Computed values

- sapphire (aluminum(III) oxide), Ni_Al center, charge -1, spin 1, about C3 symmetry, nucleus: Ni with 6 O at 1.98 to 2.07 Å, part of the defect and with the most spin: r2SCAN on HSE06 geometries (remark: not checked against measurements) NQCC of ⁶¹Ni 0.81 MHz
- the aqueous oxidation of the Si-C bond of Si(OH)F2-CH2SiH3 (a cluster model of SiC or SiCO) by H2SO5, 3 further explicit waters, etchant at 1 mol/L, its parts already together, an alternative to the lowest path found, multistep oxidation: ωB97M-V/SMD//B3LYP-D4 (remark: this method missed its lab check; probably too high, as this functional overestimates saddles with a long O-O bond) ΔG‡ at 25 °C (maximum rise in G from the reactants or any prior minimum) 153.8 kJ/mol
- hydroxylated monoclinic HfO2(-111), with 2.3 terminal OH, 2.3 bridging OH and 2.3 H2O per nm², surface O atom (bonded to H and Hf; accepting an H bond from N, donating an H bond to O; level with the adsorbate-free surface's top heavy atom) beside reacted Zr(NMe2)4 (turned into C8H26N4Zr (with H2 from the slab, on O)), coverage 0.76 per nm²: r2SCAN on r2SCAN+rVV10 geometries (remark: other products may be lower) atoms-in-molecules (AIM) charge on O in the ground state -1.30 e, atoms-in-molecules (AIM) charge on O with the core vacancy present and its charge counted -0.83 e
- bare Pt(111), ordered monolayer of the phosphonic acid C11H26NO3P (R-PO(OH)2 → RPO3H* + ½ H2, R = 11-aminoundecyl), 4.28 molecules per nm², 2 per cell: r2SCAN+rVV10 on rev-vdW-DF2 geometries (remark: not checked against measurements) ΔE_rxn per molecule (vs uncoated surface + gas, negative if favourable) -1.93 eV, work function of the unfunctionalized surface 5.84 eV
- 3-atom Zn cluster on the bare TiC(100) surface, unreacted with the surface: r2SCAN+rVV10 (remark: this method missed its lab check) heaped or upright form energy, taken relative to the flat-lying form 0.33 eV
- diffusion of subsurface O toward the Ir(100) surface, 1.7 O atoms/nm², from its most stable site 2.15 to 4.3 Å deep to that up to 2.15 Å deep: rev-vdW-DF2 (remark: not checked against measurements; the real surface reconstructs, unlike this one; the saddle leads to a state with a displaced host atom; not the effective barrier, as the route passes a lower minimum that would trap the atom) transition-state energy relative to the initial state, excluding zero-point energy 1.04 eV
- exchange reaction RhCl(CO)2(g) + GeH4(g) → RhH(CO)2(g) + GeH3Cl(g): ωB97X-D3(BJ) reacting Rh-Cl bond length in reactant 1 2.24 angstrom, MBO(Rh–Cl) for the reacting bond in the first reactant 0.84, Hirshfeld partial charge on the Rh atom of the first reactant 0.27 e, length of the germanium–hydrogen bond that reacts in the second reactant 1.53 angstrom, MBO(Ge–H) for the reacting bond in the second reactant 0.96, germanium partial charge in reactant 2 (Hirshfeld scheme) 0.24 e
- gas-phase reaction [Ca(Me-amd)2]2 → 2 Ca(Me-amd)2, Me-amd: N,N'-dimethylacetamidinato: ωB97M-V//PBE0-D3(BJ) (remark: not checked against measurements) Gibbs free energy of reaction at 700 K and 1 bar 51 kJ/mol
- α-cristobalite SiO2(101) with 4.9 single silanols per nm², N atom (in C7H20HfN3; bonded to 2 C and Hf; one of 2 alike) of the adsorbed product of the step O-Hf(NEtMe)3* + MeNH2 → O-Hf(NHMe)(NEtMe)2* + HNEtMe (earlier: Hf(NEtMe)4 binds at O-H and loses NEtMe as HNEtMe), coverage 0.61 per nm²: PBEsol ΔSCF on r2SCAN+rVV10 geometries (remark: not checked against measurements; the product may have lower forms) N 1s core-level shift relative to N bonded to 2 C and one Hf in gas-phase Hf(NEtMe)4 0.06 eV
- 4H-carborundum [P63mc], (Ti_Si + Si_C) complex, 4H polytype, charge +3, spin 1/2, on the quasi-cubic site of C and the quasi-cubic site of Si, about Cs symmetry, nucleus: C with 4 Si at 1.88 to 1.91 Å, 3.21 Å from the atom with the most spin, mean of 2 alike: HSE06 hybrid DFT (remark: the ground state is unsure) principal ¹³C hyperfine coupling constant of smallest magnitude 27.9 MHz, intermediate-magnitude principal value of the ¹³C hyperfine tensor 28.3 MHz, largest-magnitude principal value of the ¹³C hyperfine tensor 44.2 MHz, core contribution to A_iso(¹³C) -5.16 MHz
- TS1 along the water-only, solution-phase Si-Si bond-cleavage path of Si(SiH3)(OH)2-SiH3, a Si cluster model, 2 further explicit waters, in pure water, direct path with no adduct; at this point: Si-O forms and Si-Si breaks: B3LYP-D4/C-PCM Si–Si(leaving group) distance 3.541 angstrom, magnitude of the imaginary vibrational frequency 56 1/cm, bond-forming Si–O distance 1.709 angstrom, angle between the forming bond and the leaving-group bond 168 deg
- amorphous In-Ga-Zn oxide (In:Ga:Zn = 5:1:6), O atom (neighbours Zn at 1.96 Å (which has 4 O), Zn at 2.00 Å (4 O), In at 2.14 Å (5 O), In at 2.35 Å (6 O)), defect-free, quenched sample 5: HSE06 ΔSCF on r2SCAN geometries (remark: not checked against measurements; a learned potential made the glass) ΔEB(O 1s) with respect to the pristine-film O average 0.04 eV
- OH⁻-mediated Si–O bond scission in the SiO2 model cluster SiF3-OSiH3 in water, 2 further explicit waters, etchant at 1 mol/L, associative path: LC-ωPBE-D3(BJ)/SMD//B3LYP-D4 (remark: this method missed its lab check; no saddle was found, so a constrained structure stands in for it) relative Gibbs energy of TS1 (Si-O bond forming and H transfer, 25 °C, separated reactants taken as zero) 34.0 kJ/mol
- gas-phase dissociation PtCl2(PMe3) → PtCl(PMe3) + Cl: r2SCAN-D4//ωB97X-D3(BJ) (remark: not checked against measurements; includes a large, rough spin-orbit shift) bond strength (BDE, 0 K) 3.69 eV
- ferroelectric Pca2_1 ZrO2(001) film sandwiched between W(110) electrodes under short-circuit conditions, 8 cation planes thick, bcc W strained to fit the film, abrupt single-domain model, polarization counted from cubic fluorite, with 1/2 H added for each outermost cation at its top interface, polarized toward the top interface: PBEsol on r2SCAN+rVV10 geometries (remark: not checked against measurements) Ez in the film (+z along the out-of-plane polarization) 0.8 MV/cm
- reaction Ti(CH3)(NH3)Cp2* → Ti(NH3)Cp2* + CH3* on N/Ti-terminated TiN(100): rev-vdW-DF2 (remark: this method missed its lab check; only an estimate, as no saddle converged) activation energy from the adsorbed reactant 0.60 eV
- Ge–Si bond-breaking reaction in the etching of SiGe by aqueous HF2⁻ with NH4⁺, modeled by the Ge(SiH3)2(OH)-SiH3 cluster, 3 further explicit waters, etchant at 1 mol/L, its parts already together, direct path with no adduct: LC-ωPBE-D3(BJ)/SMD//B3LYP-D4 (remark: this method missed its lab check; ωB97M-V's barriers for Ge and SiGe are far above those from measured etch rates) ΔG‡ at 25 °C (maximum rise in G from the reactants or any prior minimum) 170.8 kJ/mol, log10 of the Eyring rate constant per bond (s⁻¹) at 25 °C and 1 M preassociated etchant -17.1
- C on O's site with added H near the interface of amorphous Al2O3 on β-Ga2O3(-201), 3.4 Å into the β-Ga2O3 from interface 1: HSE06 hybrid DFT (remark: one site in one model; includes a wider rearrangement of the stack; an unsure charge correction; not checked against measurements) energy required to remove the H atom to a free neutral atom at fixed defect charge +3 3.12 eV
- initially bare Cu(110), then modified (added S: 11.2 per nm²), recoil ejection of S from the surface, kick along the outward normal to the S atom, which has 4 S-Cu bonds to the surface and is outermost, 0.72 nm² cell at 0 K, one trajectory after a recoil of 6.542 eV: r2SCAN molecular dynamics height of the S atom above its initial position at 8.63 fs 0.53 angstrom, height of the S atom above its initial position at 18.4 fs 1.06 angstrom, height of the S atom above its initial position at 28.12 fs 1.50 angstrom, height of the S atom above its initial position at 42.51 fs 2.03 angstrom, height of the S atom above its initial position at 60.71 fs 2.56 angstrom, height of the S atom above its initial position at 79.16 fs 3.00 angstrom
- transition state in the aqueous cleavage of the Ga-O bond of [Ga(OH)3-OSi(OH)3]⁻ (a cluster model of a silicate of Ga) by OH⁻, 3 further explicit waters, etchant at 1 mol/L, hydrolysis; at this point: Ga-O breaks: B3LYP-D4/C-PCM (remark: continuum solvation is poor at so high a charge) magnitude of the imaginary vibrational frequency 85 1/cm
- the reaction Rh(C2H4)2(Cp)* + O* → Rh(C2H4)2* + cyclo[CH(O)CHCHCHCH]* on Rh(111) precovered with 5.1 O per nm², 1.57 nm² cell: optB88-vdW//rev-vdW-DF2 (remark: the same calculation in rev-vdW-DF2 missed its lab check on clean surfaces' barriers; only an estimate, as no saddle converged) Ea relative to separately adsorbed reactants 1.45 eV
- TaN [P-6m2], cleavage through a sheet of Re on Ta sites in the (10-10) plane, WC-type structure, 2.95 Re per nm² or 1 per 4 primitive cells of the plane, neutral cell, cut between atomic planes 1.70 Å apart, with N outermost on one side and Ta on the other: RPBE on rescaled r2SCAN geometries (remark: not checked against measurements; may be of another magnetic state) change in rigid work of separation per Re atom relative to the pure crystal -2.24 eV, ideal cleavage strength (rigid separation, estimated at the opening where the r2SCAN stress peaks) 45.4 GPa, relative change in peak traction compared with the pure crystal, estimated at the r2SCAN peak opening -17.9 %
- NiSi(010) surface step SiCl3F(ad) → SiCl2F(ad) + Cl(ad) (Ni/Si-terminated, cell edges b < a < c): harmonic transition-state theory on optB88-vdW//rev-vdW-DF2 (remark: the same calculation in rev-vdW-DF2 missed its lab check on barriers) log10 of the forward rate coefficient in s⁻¹ at 200 °C 5.3, log10 of the forward rate coefficient in s⁻¹ at 300 °C 6.5, log10 of the forward rate coefficient in s⁻¹ at 400 °C 7.4, log10(k_rev/s⁻¹) at 300 °C, per site at unit coverages -2.9, log10 γ at 300 °C, γ = reaction probability per gas-surface collision -5.7
- reaction HI* → H* + I* on Ru(0001) precovered with 1.9 (Cp) per nm², 1.59 nm² cell: optB88-vdW//rev-vdW-DF2 (remark: the same calculation in rev-vdW-DF2 missed its lab check on clean surfaces' barriers) activation energy from the adsorbed reactant 0.21 eV, reverse Ea relative to isolated adsorbed products 2.46 eV
- cuprite (red copper oxide), H_i center, net spin 0 μB at charge +1 and 1 μB at charge 0, in a metastable form at charge 0: DD-r2SCAN (remark: one vibration describes it poorly; such barriers missed their lab check, and real ones can be far lower) Eb,p (classical, CC diagram, q = 0 before capture) 1.22 eV
- one Re atom adsorbed on Si(111) with each topmost Si atom capped by a single Cl: DFT (PBEsol) (remark: the same calculation in r2SCAN+rVV10 missed its lab check on metal adatoms) adatom adsorption energy, E_ads = E(slab+atom) − E(slab) − E(atom) -5.164 eV
- ethylenediamine-promoted aqueous Si-C bond breaking by H2O in the Si(OH)F2-CH3 cluster model of low-k carbon-doped oxide, 3 further explicit waters, etchant at 1 mol/L, associative path: LC-ωPBE-D3(BJ)/SMD//B3LYP-D4 (remark: this method missed its lab check) complexation free energy at 25 °C (reactant complex minus separated reactants) -4.2 kJ/mol, G(TS1) − ΣG(isolated reactants) at 25 °C (Si–O bond formation and 2 H transfers) 37.0 kJ/mol, ΔGIM relative to the sum of the isolated reactants (adduct intermediate, T = 25 °C) -3.6 kJ/mol, relative free energy of TS2 at 25 °C (Si-C cleavage and H transfer, separated reactants taken as zero) 139.4 kJ/mol, G_rel of the product complex (25 °C, reference: infinitely separated reactants) -90.2 kJ/mol
- the gas-phase ligand exchange SiHCl3 + SnCl4 → SiCl4 + SnHCl3: transition-state theory with Eckart tunneling on CCSD(T)//ωB97X-D3(BJ) (remark: not checked against measurements; its basis overbinds saddles with such heavy atoms, so the barrier is probably too low) base-10 logarithm of the limiting high-pressure rate constant k∞ in cm³ molecule⁻¹ s⁻¹ at 100 °C -36.5, base-10 logarithm of the limiting high-pressure rate constant k∞ in cm³ molecule⁻¹ s⁻¹ at 200 °C -32.0, base-10 logarithm of the limiting high-pressure rate constant k∞ in cm³ molecule⁻¹ s⁻¹ at 300 °C -29.0, base-10 logarithm of the limiting high-pressure rate constant k∞ in cm³ molecule⁻¹ s⁻¹ at 400 °C -26.9
- amorphous-phase HfSiO4, reaction Si-O + HBr → Si-Br + H-O of one molecule with one Si-O bond, at the bond with the lowest transition state found: rev-vdW-DF2 on r2SCAN+rVV10 geometries (remark: barely checked against measurements; a learned potential made the glass; probably about 0.2 eV too low, to judge by coupled cluster on molecules; the search is unsure in glasses with a metal; the molecule may have easier ways to react; counts from a state in which the molecule or bond has already parted; the attacked bond doesn't fully break; a higher saddle may lie on the way; the molecule is no longer intact at the start) barrier height from the molecule's lowest-energy configuration adjacent to the bond 0.45 eV
- *AlH2 → *AlH + *H on NiAl(100) (Al-terminated): harmonic transition-state theory on RPBE//rev-vdW-DF2 log10 of the forward rate coefficient in s⁻¹ at 200 °C 8.6, log10 of the forward rate coefficient in s⁻¹ at 300 °C 9.3, log10 of the forward rate coefficient in s⁻¹ at 400 °C 9.8, log10(k_rev/s⁻¹) at 300 °C, per site at unit coverages 6.1
- the reaction Ni(acac)2* + O* → Ni(acac)* + CH3C(O)2CHC(CH3)O* on Ni(111), acac: acetylacetonate: RPBE//rev-vdW-DF2 Ea relative to separately adsorbed reactants 1.34 eV
- H_i close to the Si(001)–SiO2 boundary, 0.5 Å into the Si from interface 1, bonded to 2 Si at charge +1, bonded to 1 Si at charge -1: HSE06 hybrid DFT (remark: one site in one model; its depth differs with its charge; this method missed its lab check) energy of the +1/0 charge transition level above the valence-band maximum of silicon 0.79 eV, E_CBM(Si) − ε(+1/0) 0.33 eV, Et − Ev (+1/0), a-SiO2 4.39 eV, conduction band minimum of amorphous SiO2 minus the (+1/0) charge transition level 3.08 eV, energy of the 0/-1 charge transition level above the valence-band maximum of silicon 0.84 eV, E_CBM(Si) − ε(0/-1) 0.28 eV